First-principles data

Task: estimate the RPBE result for B2H6 adsorbed on the bare (111) facet of Rh (coverage 1.01 per nm², reacted: split into B2H5 (on Rh) and H (on Rh), 2 B-H bonds opened).
Answer: shortest bond from adsorbate B to surface Rh 2.17 Å